DFT results

Al2O3/In0.5Ga0.5As(001) stack (cation-terminated substrate), O atom (bonded to 4 Al at 1.81 to 1.99 Å; 3.9 Å from the defect's centre; 3.2 Å into the amorphous Al2O3 from the interface) at an O vacancy (charge +2; 5.8 Å into the amorphous Al2O3 from the interface) in a stack
functional: PBEsol ΔSCF on HSE06 geometries
remark: atoms' shifts narrowly missed their lab check; one small model of the interface; the alloy is an ordered stand-in; atoms move off their sites
ΔBE(O 1s) vs. the interior mean of defect-free amorphous Al2O3: 0.72 eV
ΔE_init(O 1s) relative to the mean binding energy inside defect-free a-Al2O3: 0.98 eV
final-state contribution to the O 1s core-level shift relative to the mean line inside defect-free amorphous Al2O3: -0.26 eV

a-In-Ga-O (cation ratio In:Ga = 1:1), O atom (neighbours Ga at 1.88 Å (which has 3 O), In at 2.12 Å (6 O), In at 2.17 Å (6 O); 3.1 Å from the defect) at an O vacancy (charge 0; the missing O was bonded to 1 In and 2 Ga; nearest metals Ga at 1.5 Å, Ga at 1.6 Å, In at 2.3 Å, In at 3.5 Å and Ga at 3.6 Å)
functional: r2SCAN ΔSCF
remark: not checked against measurements; a learned potential made the glass; includes a lasting rearrangement of the glass
XPS chemical shift ΔE_b of the O 1s level relative to its mean in the defect-free film: -0.45 eV

a-InGaZnO4 at a low density of 4.75 g/cm³, O atom (of a hydroxyl; neighbours Ga at 1.96 Å (which has 4 O), In at 2.23 Å (5 O), Zn at 2.25 Å (4 O); H at 0.969 Å; 0.97 Å from the defect) at interstitial H (charge -1; as a hydroxyl; nearest metals Ga at 2.4 Å, Zn at 2.6 Å, In at 2.6 Å, Ga at 3.0 Å and Ga at 3.1 Å)
functional: LAK ΔSCF on r2SCAN geometries
remark: a learned potential made the glass; metals trap two of the electrons, and in HSE06 such forms are almost never as stable as charge +1; includes a lasting rearrangement of the glass; without the cell's charged background, about 0.2 eV higher per unit of positive charge
XPS chemical shift ΔE_b of the O 1s level relative to its mean in the defect-free film: 1.98 eV

amorphous In-Ga-Zn oxide (In:Ga:Zn = 3:1:2), O atom (neighbours Zn at 1.87 Å (which has 3 O), Ga at 1.87 Å (5 O), In at 2.08 Å (5 O); 2.66 Å from the defect) at an O vacancy holding one H (charge +1; as H on metal; the missing O was bonded to 3 In and 1 Zn; nearest metals Zn at 2.0 Å, In at 2.2 Å, In at 2.5 Å, In at 2.5 Å and In at 3.6 Å)
functional: HSE06 ΔSCF on r2SCAN geometries
remark: not checked against measurements; a learned potential made the glass; without the cell's charged background, about 0.2 eV higher per unit of positive charge
XPS chemical shift ΔE_b of the O 1s level relative to its mean in the defect-free film: 0.06 eV

amorphous In-Ga oxide (In:Ga = 1:2), O atom (of a hydroxyl; neighbours In at 2.10 Å (which has 5 O), In at 2.15 Å (6 O); H at 0.979 Å; 0.98 Å from the defect) at interstitial H (charge -1; as a hydroxyl; nearest metals Ga at 2.5 Å, In at 2.6 Å, Ga at 2.7 Å, In at 2.7 Å and In at 3.5 Å)
functional: HSE06 ΔSCF on r2SCAN geometries
remark: a learned potential made the glass; metals trap two of the electrons, and in HSE06 such forms are almost never as stable as charge +1; includes a lasting rearrangement of the glass; without the cell's charged background, about 0.2 eV higher per unit of positive charge
XPS chemical shift ΔE_b of the O 1s level relative to its mean in the defect-free film: 0.36 eV

bare Cu(111), O atom (bonded to H and C, and to Cu of the surface; donating an H bond to O) of intact adsorbed hexafluoroacetylacetone (enol), coverage 1.14 per nm²
functional: PBEsol ΔSCF on r2SCAN+rVV10 geometries
remark: not checked against measurements
core-level O 1s binding-energy shift (relative to O bonded to H and C in gaseous Hhfac, after adding the adsorbate-free surface's work function): -3.10 eV

anatase titanium dioxide (I41/amd, No. 141), O-site vacancy, charge +2, atom: O with 3 Ti at 1.83 to 2.05 Å, 2.4 Å from the defect
functional: r2SCAN ΔSCF
remark: such values missed their lab check
O 1s BE shift vs. pristine crystal: 0.75 eV
O 1s BE shift due to initial-state effects, relative to the perfect lattice: 0.61 eV
ΔE_B(O 1s) due to final-state effects (vs. the pristine host): 0.14 eV

a-In–Ga–Zn–O with cation ratio In:Ga:Zn = 1:3:6, O atom (neighbours Ga at 1.87 Å (which has 4 O), Zn at 2.07 Å (4 O), Zn at 2.07 Å (4 O), In at 2.24 Å (5 O)), quenched, defect-free, sample ID 3
functional: LAK ΔSCF on r2SCAN geometries
remark: not checked against measurements; a learned potential made the glass
XPS chemical shift ΔE_b of the O 1s level relative to its mean in the defect-free film: 0.08 eV

a-In–Ga–Zn–O with cation ratio In:Ga:Zn = 1:2:1, O atom (of those within 4 Å) whose 1s level changes most at an O vacancy holding one H (charge +1)
functional: HSE06 ΔSCF on r2SCAN geometries
remark: not checked against measurements; a learned potential made the glass; without the cell's charged background, about 0.2 eV higher per unit of positive charge; some sites include a lasting rearrangement of the glass
site-averaged O 1s CLS (12 sites, site BE minus mean O BE in the defect-free film): 0.20 eV
O 1s core-level binding energy shift relative to the O average in the defect-free film (minimum over 12 sites): -0.15 eV
shift in O 1s core-electron binding energy (ΔCEBE) from the O average of the film without defects, maximum of 12 sites: 0.96 eV

amorphous SiO2 on amorphous InGaZnO4, O atom (bonded to 1 Si at 1.59 Å and 1 In at 2.00 Å with an angle of 144°; 2.6 Å from the defect's centre; 1.1 Å into the amorphous SiO2 from the interface) at an O vacancy (charge +2; 1.3 Å into the amorphous InGaZnO4 from the interface) in a stack
functional: r2SCAN ΔSCF on HSE06 geometries
remark: atoms' shifts narrowly missed their lab check; one small model of the interface; includes a wider rearrangement of the stack; atoms move off their sites; includes this model's interface dipole; not converged with the cell's size
ΔBE(O 1s) vs. the interior mean of defect-free amorphous InGaZnO4: 0.65 eV

HZO (Pc, No. 7), H-Al pair (H_i–Al_Hf), polar orthorhombic phase, Hf and Zr in alternate (001) planes, charge 0, atom: O with 1 Hf at 2.04 Å and 2 Zr at 2.05 to 2.16 Å, 1.8 Å from the defect
functional: HSE06 ΔSCF on r2SCAN geometries
remark: such values missed their lab check
oxygen 1s core-electron binding energy minus its value at the same site in the defect-free lattice: -0.45 eV
ΔE_B(O 1s) relative to the perfect-crystal O site average: -0.21 eV

a-In-Ga-O (cation ratio In:Ga = 1:5), O atom (of a hydroxyl; neighbours Ga at 1.83 Å (which has 4 O), Ga at 2.16 Å (4 O); H at 0.976 Å; 0.98 Å from the defect) at an O vacancy holding two H (charge +2; as one H on metal and a hydroxyl; the missing O was bonded to 3 Ga; nearest metals Ga at 2.0 Å, Ga at 2.2 Å, Ga at 2.6 Å, Ga at 3.2 Å and Ga at 3.4 Å)
functional: HSE06 ΔSCF on r2SCAN geometries
remark: a learned potential made the glass; without the cell's charged background, about 0.2 eV higher per unit of positive charge
XPS chemical shift ΔE_b of the O 1s level relative to its mean in the defect-free film: 0.77 eV